Computed values

## NiO6V2 (space group Amm2, #38)
mBEEF results
total magnetic moment per atom: 0.22 Bohr magnetons per atom